DFT results

MS0 run on Ge₁₁C (C2, no. 5) (remark: doubtful: it includes the strain energy of another functional's geometry) finished: formation energy per atom = 0.37 eV per atom
DFT-r2SCAN run on Tl₂HfCl₄IBr (Cm, no. 8) finished: G_H = 4.11 GPa, Young's modulus (Voigt–Reuss–Hill average) = 11.20 GPa, maximum zone-centre phonon frequency ω_max of the modelled cell = 316.9 1/cm, mixing energy relative to Tl₂HfCl₄Br₂ and Tl₂HfCl₄I₂ in the C2/m structure = 2.797 meV/atom, Poisson's ratio (Hill) = 0.362, aggregate compressional wave velocity V_P = 1.867 km s⁻¹
r²SCAN+D4 run on RaZnPF (P4/nmm) finished: formation energy per atom = -2.04 eV per atom
DFT-r2SCAN run on ordered In₀.₄Ga₀.₄Al₀.₂N(1 0 0) surface (C2, no. 5), 3.7 Å thick finished: calculated band gap E_g = 1.53 eV
DFT-PBEsol run on ordered WS₁.₄Se₀.₆, N_S (site 3 of 7) in a sheet, 1 out of 14 finished: lattice parameter a = 3.179 Å, unit-cell parameter b = 27.42 Å, thickness between the outermost atoms = 3.638 Å, mean distance between the dopant and its 3 nearest neighbours = 1.988 Å, areal strain based on area per atom = -0.515 %
MACE-MPA-0 (machine-learned potential) run on ZrIr₂Ni (P4/mmm, no. 123), Co_Ni, 1 out of 8 finished: substitution energy = 0.37 eV
HISS run on Sr₂ZnPAs (Cmc2₁, no. 36) finished: calculated band gap E_g = 1.62 eV
DFT-r2SCAN run on CaV2O4 (I41/amd), Cr substituting for V, 1 in 8 finished: total spin magnetic moment of the cell = 1 μB, maximum local spin moment = 2.554 μB
DFT-r2SCAN run on ordered Hf₀.₂₅Zr₀.₅Ti₀.₂₅N(0 1 0) surface (C2/m, no. 12), 7.9 Å thick finished: surface energy per unit area = 2.81 J m-2
PET-OMAD-S (machine-learned potential) run on RuSnSe (P2₁/c, no. 14) finished: G_H = 46.05 GPa, Young's modulus (Voigt–Reuss–Hill average) = 121.5 GPa, Poisson's ratio (Hill) = 0.319, aggregate compressional wave velocity V_P = 4.556 km s⁻¹, polycrystalline transverse sound velocity = 2.351 km s⁻¹, elastic-constant Debye temperature T_D = 289.4 K
DFT-HSE06 run on ordered W₀.₂₅Mo₀.₇₅SSe (Pmm2, no. 25) finished: calculated maximum gap around the Fermi energy = 1.335 eV, calculated occupied-unoccupied gap = 1.335 eV
PET-OMat-S (machine-learned potential) run on ordered In₀.₂₅Al₀.₇₅As₀.₅Sb₀.₅ (Cm, no. 8) finished: elastic-constant Debye temperature T_D = 277.3 K
HLE17 run on ZrTeS4, Sb substituting for S (next to 2 Te and 1 Zr) in a sheet, 1 in 48 (remark: doubtful: the cells may differ in a second way, such as a distortion that only some of them made, so their differences needn't come from the stated change) finished: conduction band minimum below the vacuum level = 7.06 eV
DFT-r2SCAN run on AuAg₄In(1 0 0) surface (Cmmm, no. 65), 4.1 Å thick (remark: doubtful: the k-mesh, or the interpolation on it, may be too coarse) finished: vacuum work function = 4.22 eV
DFT-HSE06 run on Ru₃Pt₂Ni(112̄0) surface (P3m1, no. 156), 8.1 Å thick finished: density of states within about 0.2 eV of the Fermi energy = 0.840 states/eV per atom
r²SCAN+SOC run on TaMo (P4mm, no. 99), neutral V_Ta (next to 8 Mo), calculated in a cell of 24 atoms finished: density of states within about 0.4 eV of the Fermi energy = 0.809 states/eV per atom
HISS run on MoSi2-type Ti2Pd (I4/mmm), V substituting for Pd, 1 in 9 finished: density of states within about 0.4 eV of the Fermi energy = 0.487 states/eV per atom, spin polarisation in the vicinity of the Fermi level = 1.26 %, total spin magnetic moment of the cell = 3.398 μB, maximum local spin moment = 2.627 μB
MS-PBEl run on BeZnSe2 (Pna21), Bi substituting for Se (site 1 of 2), 1 in 16 finished: calculated maximum gap around the Fermi energy = 1.850 eV, calculated occupied-unoccupied gap = 0.106 eV
rigid-ion Morse (force field) run on BaEr2NiO5 (Immm), (100) surface, 5.5 Å film finished: surface energy per unit area = 1.52 J m-2
DFT-r2SCAN run on Ge₄SiC (I4̄m2, no. 119), neutral Si_Ge (next to 2 Ge and 2 Si), calculated in a cell of 30 atoms finished: average outward displacement of the defect's nearest neighbors = -0.031 Å, displacement d_max of the most displaced host atom = 0.035 Å
r²SCAN+SOC run on TiV₆Mo₅(0 1 0) surface (Cmmm, no. 65), 6.5 Å thick finished: density of states within about 0.2 eV of the Fermi energy = 1.247 states/eV per atom
DFT-r2SCAN run on Ba₂Sr₄Te₅S (P1̄, no. 2) finished: formation energy per atom = -2.10 eV per atom
DFT-PBEsol run on VSe₅, Ti_V in a sheet, 1 out of 6 finished: spin polarisation in the vicinity of the Fermi level = 43.76 %, total spin magnetic moment of the cell = 4.879 μB, maximum local spin moment = 1.023 μB
DFT-r2SCAN run on Sn₂PbCdS₄ (P4/mmm, no. 123) finished: density of states within about 0.4 eV of the Fermi energy = 0.116 states/eV per atom
optB88-vdW run on PdZn7 (Fm-3m), Li substituting for Pd, 1 in 4 (remark: doubtful: it includes the strain energy of another functional's geometry) finished: substitution energy = 0.46 eV
r²SCAN+rVV10 run on Hf₃Fe₂Cu(1 1 0) surface (P4/mmm, no. 123), 4.4 Å thick finished: surface energy per unit area = 2.27 J m-2
DFT-PBEsol run on Zr₄MnRh₃(1 1 0) surface (P4/mmm, no. 123), 4.6 Å thick finished: surface energy per unit area = 1.72 J m-2
DFT-PBEsol run on CuAl₇ (P1, no. 1), neutral V_Al (next to 10 Al and 2 Cu), calculated in a cell of 32 atoms finished: density of states within about 0.4 eV of the Fermi energy = 0.363 states/eV per atom
optB88-vdW run on K2SnBr4 (C2/m), (100) surface, 12.4 Å film finished: conduction band minimum below the vacuum level = 3.59 eV
WC run on ordered Mg₀.₅Zn₀.₂₅Cd₀.₂₅S₀.₂₅Se₀.₇₅ (Cm, no. 8) (remark: doubtful: it includes the strain energy of another functional's geometry) finished: formation energy per atom = -0.96 eV per atom
DFT-HSE06 run on Ba₂AgB₂O₆ (C2/m, no. 12), C_B, 1 out of 6 finished: substitution energy = 0.96 eV
DFT-PBEsol run on LiUBO₅ (P2₁/c, no. 14), neutral V_O (site 2 of 5), calculated in a cell of 32 atoms (remark: doubtful) finished: maximum local spin moment = 1.004 μB